HSE06 + SOC gives electrons in monoclinic GaF2 in C2/c, No. 15 a Seebeck coefficient at 600 K (doping 1e+18 per cm³) of -509 μV/K, a Seebeck coefficient at 600 K (doping 1e+19 per cm³) of -313 μV/K and a Seebeck coefficient at 600 K (doping 1e+20 per cm³) of -135 μV/K. r2SCAN + SOC gives holes in monoclinic ZnC4N2H4I2 in P21/m, No. 11 a Seebeck coefficient at 600 K (doping 1e+18 per cm³) of 746 μV/K, a Seebeck coefficient at 600 K (doping 1e+19 per cm³) of 548 μV/K, a Seebeck coefficient at 600 K (doping 1e+20 per cm³) of 349 μV/K and a Seebeck coefficient at 600 K (doping 1e+21 per cm³) of 148 μV/K. r2SCAN + SOC predicts that holes in α-ZnP2O6 in C2/c has a Seebeck coefficient at 600 K (doping 1e+18 per cm³) of 846 μV/K, a Seebeck coefficient at 600 K (doping 1e+19 per cm³) of 647 μV/K, a Seebeck coefficient at 600 K (doping 1e+20 per cm³) of 449 μV/K and a Seebeck coefficient at 600 K (doping 1e+21 per cm³) of 254 μV/K. r2SCAN + SOC gives electrons in orthorhombic Ba3SnO4 in Pmn21, No. 31 a Seebeck coefficient at 600 K (doping 1e+18 per cm³) of -660 μV/K, a Seebeck coefficient at 600 K (doping 1e+19 per cm³) of -463 μV/K, a Seebeck coefficient at 600 K (doping 1e+20 per cm³) of -272 μV/K and a Seebeck coefficient at 600 K (doping 1e+21 per cm³) of -110 μV/K. HSE06 + SOC predicts that electrons in hexagonal LaZnSn in P63/mmc, No. 194 has a Seebeck coefficient at 600 K (doping 1e+18 per cm³) of -30 μV/K, a Seebeck coefficient at 600 K (doping 1e+19 per cm³) of -30 μV/K, a Seebeck coefficient at 600 K (doping 1e+20 per cm³) of -30 μV/K and a Seebeck coefficient at 600 K (doping 1e+21 per cm³) of -25 μV/K. HSE06 + SOC gives electrons in monoclinic TiGeTe6 in C2/m, No. 12 a Seebeck coefficient at 600 K (doping 1e+18 per cm³) of -329 μV/K, a Seebeck coefficient at 600 K (doping 1e+19 per cm³) of -395 μV/K, a Seebeck coefficient at 600 K (doping 1e+20 per cm³) of -218 μV/K and a Seebeck coefficient at 600 K (doping 1e+21 per cm³) of -53 μV/K. r2SCAN + SOC predicts that holes in monoclinic Ca2AgScTe4 in P2/m, No. 10 (remark: The undoped crystal's own electrons and holes change the coefficient by 10 μV/K or more up to 10¹⁹ per cm³ at 600 K and up to 10²⁰ at 900 K, and the second set's often at heavier doping and lower temperature too. Those values, of which some even have their sign reversed, hang on the gap, and on giving electrons and holes the same relaxation time. r2SCAN usually makes a gap too narrow. HSE06 gives these bands a gap of 0.77 eV) has a Seebeck coefficient at 600 K (doping 1e+18 per cm³) of 57 μV/K, a Seebeck coefficient at 600 K (doping 1e+19 per cm³) of 280 μV/K, a Seebeck coefficient at 600 K (doping 1e+20 per cm³) of 157 μV/K and a Seebeck coefficient at 600 K (doping 1e+21 per cm³) of 71 μV/K. HSE06 + SOC gives holes in monoclinic Na3BiO4 in P2/c, No. 13 a Seebeck coefficient at 600 K (doping 1e+18 per cm³) of 759 μV/K, a Seebeck coefficient at 600 K (doping 1e+19 per cm³) of 561 μV/K, a Seebeck coefficient at 600 K (doping 1e+20 per cm³) of 364 μV/K and a Seebeck coefficient at 600 K (doping 1e+21 per cm³) of 177 μV/K. r2SCAN + SOC gives holes in orthorhombic BaCaO2 in Pnma, No. 62 a Seebeck coefficient at 600 K (doping 1e+18 per cm³) of 702 μV/K, a Seebeck coefficient at 600 K (doping 1e+19 per cm³) of 504 μV/K, a Seebeck coefficient at 600 K (doping 1e+20 per cm³) of 310 μV/K and a Seebeck coefficient at 600 K (doping 1e+21 per cm³) of 138 μV/K. HSE06 + SOC predicts that holes in monoclinic Ba2MgO3 in C2/c, No. 15 has a Seebeck coefficient at 600 K (doping 1e+18 per cm³) of 791 μV/K, a Seebeck coefficient at 600 K (doping 1e+19 per cm³) of 593 μV/K, a Seebeck coefficient at 600 K (doping 1e+20 per cm³) of 395 μV/K and a Seebeck coefficient at 600 K (doping 1e+21 per cm³) of 206 μV/K. r2SCAN + SOC predicts that holes in trigonal CaZn2P2 in P-3m1, No. 164 (remark: The undoped crystal's own electrons and holes change the coefficient by 10 μV/K or more up to 10¹⁸ per cm³ at 900 K, and the second set's often at heavier doping and lower temperature too. Those values hang on the gap, and on giving electrons and holes the same relaxation time. r2SCAN usually makes a gap too narrow. HSE06 gives these bands a gap of 1.51 eV) has a Seebeck coefficient at 600 K (doping 1e+18 per cm³) of 561 μV/K, a Seebeck coefficient at 600 K (doping 1e+19 per cm³) of 365 μV/K, a Seebeck coefficient at 600 K (doping 1e+20 per cm³) of 187 μV/K and a Seebeck coefficient at 600 K (doping 1e+21 per cm³) of 62 μV/K. r2SCAN + SOC gives holes in Li2ZrF6 in C2/c (remark: The holes are so heavy that they may hop rather than move in bands, which the calculation assumes) a Seebeck coefficient at 600 K (doping 1e+18 per cm³) of 828 μV/K, a Seebeck coefficient at 600 K (doping 1e+19 per cm³) of 629 μV/K, a Seebeck coefficient at 600 K (doping 1e+20 per cm³) of 431 μV/K and a Seebeck coefficient at 600 K (doping 1e+21 per cm³) of 235 μV/K. r2SCAN + SOC gives holes in tetragonal Cu2WSe4 in P-42m, No. 111 (remark: The undoped crystal's own electrons and holes change the coefficient by 10 μV/K or more up to 10¹⁸ per cm³ at 900 K, and the second set's often at heavier doping and lower temperature too. Those values hang on the gap, and on giving electrons and holes the same relaxation time. r2SCAN usually makes a gap too narrow. HSE06 gives these bands a gap of 1.59 eV) a Seebeck coefficient at 600 K (doping 1e+18 per cm³) of 694 μV/K, a Seebeck coefficient at 600 K (doping 1e+19 per cm³) of 496 μV/K, a Seebeck coefficient at 600 K (doping 1e+20 per cm³) of 301 μV/K and a Seebeck coefficient at 600 K (doping 1e+21 per cm³) of 128 μV/K. r2SCAN + SOC gives holes in tetragonal BaSr2AsN in P4/mmm, No. 123 (remark: The undoped crystal's own electrons and holes change the coefficient by 10 μV/K or more up to 10¹⁹ per cm³ at 300 K, up to 10²⁰ at 600 K and up to 10²⁰ at 900 K, and the second set's often at heavier doping and lower temperature too. Those values, of which some even have their sign reversed, hang on the gap, and on giving electrons and holes the same relaxation time. r2SCAN usually makes a gap too narrow. HSE06 gives these bands a gap of 0.50 eV) a Seebeck coefficient at 600 K (doping 1e+18 per cm³) of -45 μV/K, a Seebeck coefficient at 600 K (doping 1e+19 per cm³) of 39 μV/K, a Seebeck coefficient at 600 K (doping 1e+20 per cm³) of 180 μV/K and a Seebeck coefficient at 600 K (doping 1e+21 per cm³) of 87 μV/K. HSE06 + SOC predicts that holes in trigonal Ba3ZrTi2O9 in P-3m1, No. 164 has a Seebeck coefficient at 600 K (doping 1e+18 per cm³) of 809 μV/K, a Seebeck coefficient at 600 K (doping 1e+19 per cm³) of 611 μV/K, a Seebeck coefficient at 600 K (doping 1e+20 per cm³) of 413 μV/K and a Seebeck coefficient at 600 K (doping 1e+21 per cm³) of 216 μV/K. HSE06 + SOC gives holes in Ba3Sr3As4P2 in P-62m a Seebeck coefficient at 600 K (doping 1e+18 per cm³) of 556 μV/K, a Seebeck coefficient at 600 K (doping 1e+19 per cm³) of 361 μV/K, a Seebeck coefficient at 600 K (doping 1e+20 per cm³) of 185 μV/K and a Seebeck coefficient at 600 K (doping 1e+21 per cm³) of 66 μV/K. r2SCAN + SOC predicts that electrons in monoclinic Mg2Si2AsP3 in C2, No. 5 has a Seebeck coefficient at 600 K (doping 1e+18 per cm³) of -456 μV/K, a Seebeck coefficient at 600 K (doping 1e+19 per cm³) of -263 μV/K and a Seebeck coefficient at 600 K (doping 1e+20 per cm³) of -115 μV/K. r2SCAN + SOC predicts that holes in SnSO4 in P-1 has a Seebeck coefficient at 600 K (doping 1e+18 per cm³) of 609 μV/K, a Seebeck coefficient at 600 K (doping 1e+19 per cm³) of 412 μV/K, a Seebeck coefficient at 600 K (doping 1e+20 per cm³) of 220 μV/K and a Seebeck coefficient at 600 K (doping 1e+21 per cm³) of 72 μV/K. HSE06 + SOC gives electrons in orthorhombic RbY2CuS4 in Cmcm, No. 63 a Seebeck coefficient at 600 K (doping 1e+18 per cm³) of -560 μV/K, a Seebeck coefficient at 600 K (doping 1e+19 per cm³) of -363 μV/K, a Seebeck coefficient at 600 K (doping 1e+20 per cm³) of -179 μV/K and a Seebeck coefficient at 600 K (doping 1e+21 per cm³) of -47 μV/K. r2SCAN + SOC predicts that holes in gamma0-Li2MgSiO4 (remark: The holes are so heavy that they may hop rather than move in bands, which the calculation assumes) has a Seebeck coefficient at 600 K (doping 1e+18 per cm³) of 814 μV/K, a Seebeck coefficient at 600 K (doping 1e+19 per cm³) of 615 μV/K, a Seebeck coefficient at 600 K (doping 1e+20 per cm³) of 417 μV/K and a Seebeck coefficient at 600 K (doping 1e+21 per cm³) of 218 μV/K. HSE06 + SOC predicts that holes in monoclinic Sr2(SeO4)F2 in C2/c, No. 15 has a Seebeck coefficient at 600 K (doping 1e+18 per cm³) of 726 μV/K, a Seebeck coefficient at 600 K (doping 1e+19 per cm³) of 527 μV/K, a Seebeck coefficient at 600 K (doping 1e+20 per cm³) of 329 μV/K and a Seebeck coefficient at 600 K (doping 1e+21 per cm³) of 132 μV/K. r2SCAN + SOC gives electrons in Ba3MoO6 in C2/m a Seebeck coefficient at 600 K (doping 1e+18 per cm³) of -643 μV/K, a Seebeck coefficient at 600 K (doping 1e+19 per cm³) of -446 μV/K, a Seebeck coefficient at 600 K (doping 1e+20 per cm³) of -261 μV/K and a Seebeck coefficient at 600 K (doping 1e+21 per cm³) of -113 μV/K. r2SCAN + SOC gives electrons in monoclinic Bi2Si2O7 in C2/m, No. 12 a Seebeck coefficient at 600 K (doping 1e+18 per cm³) of -564 μV/K, a Seebeck coefficient at 600 K (doping 1e+19 per cm³) of -367 μV/K, a Seebeck coefficient at 600 K (doping 1e+20 per cm³) of -181 μV/K and a Seebeck coefficient at 600 K (doping 1e+21 per cm³) of -56 μV/K. HSE06 + SOC gives holes in cubic CsI in Fm-3m, No. 225 a Seebeck coefficient at 600 K (doping 1e+18 per cm³) of 771 μV/K, a Seebeck coefficient at 600 K (doping 1e+19 per cm³) of 572 μV/K, a Seebeck coefficient at 600 K (doping 1e+20 per cm³) of 375 μV/K and a Seebeck coefficient at 600 K (doping 1e+21 per cm³) of 185 μV/K. HSE06 + SOC predicts that holes in triclinic Ba2ZnB6O12 in P-1, No. 2 has a Seebeck coefficient at 600 K (doping 1e+18 per cm³) of 694 μV/K, a Seebeck coefficient at 600 K (doping 1e+19 per cm³) of 495 μV/K, a Seebeck coefficient at 600 K (doping 1e+20 per cm³) of 296 μV/K and a Seebeck coefficient at 600 K (doping 1e+21 per cm³) of 87 μV/K. HSE06 + SOC gives holes in orthorhombic CaGe3S4 in Cmcm, No. 63 a Seebeck coefficient at 600 K (doping 1e+18 per cm³) of 405 μV/K, a Seebeck coefficient at 600 K (doping 1e+19 per cm³) of 213 μV/K and a Seebeck coefficient at 600 K (doping 1e+20 per cm³) of 72 μV/K. r2SCAN + SOC predicts that holes in cubic BaGe2S5 in Fd-3m, No. 227 has a Seebeck coefficient at 600 K (doping 1e+18 per cm³) of 704 μV/K, a Seebeck coefficient at 600 K (doping 1e+19 per cm³) of 505 μV/K, a Seebeck coefficient at 600 K (doping 1e+20 per cm³) of 308 μV/K and a Seebeck coefficient at 600 K (doping 1e+21 per cm³) of 126 μV/K. HSE06 + SOC gives electrons in triclinic CaH4P2O8 in P-1, No. 2 a Seebeck coefficient at 600 K (doping 1e+18 per cm³) of -496 μV/K, a Seebeck coefficient at 600 K (doping 1e+19 per cm³) of -300 μV/K and a Seebeck coefficient at 600 K (doping 1e+20 per cm³) of -126 μV/K. r2SCAN + SOC predicts that holes in rhombohedral Y3IrO6 in R-3, No. 148 (remark: The holes are so heavy that they may hop rather than move in bands, which the calculation assumes) has a Seebeck coefficient at 600 K (doping 1e+18 per cm³) of 766 μV/K, a Seebeck coefficient at 600 K (doping 1e+19 per cm³) of 568 μV/K, a Seebeck coefficient at 600 K (doping 1e+20 per cm³) of 368 μV/K and a Seebeck coefficient at 600 K (doping 1e+21 per cm³) of 159 μV/K. HSE06 + SOC predicts that holes in AlSb in P42/mnm has a Seebeck coefficient at 600 K (doping 1e+18 per cm³) of 506 μV/K, a Seebeck coefficient at 600 K (doping 1e+19 per cm³) of 314 μV/K, a Seebeck coefficient at 600 K (doping 1e+20 per cm³) of 157 μV/K and a Seebeck coefficient at 600 K (doping 1e+21 per cm³) of 56 μV/K. HSE06 + SOC predicts that holes in monoclinic Ba2Mg2P3 in C2/m, No. 12 has a Seebeck coefficient at 600 K (doping 1e+18 per cm³) of 596 μV/K, a Seebeck coefficient at 600 K (doping 1e+19 per cm³) of 398 μV/K, a Seebeck coefficient at 600 K (doping 1e+20 per cm³) of 203 μV/K and a Seebeck coefficient at 600 K (doping 1e+21 per cm³) of 24 μV/K. r2SCAN + SOC predicts that electrons in orthorhombic MgCdTe2 in Pmn21, No. 31 has a Seebeck coefficient at 600 K (doping 1e+18 per cm³) of -356 μV/K, a Seebeck coefficient at 600 K (doping 1e+19 per cm³) of -173 μV/K and a Seebeck coefficient at 600 K (doping 1e+20 per cm³) of -62 μV/K.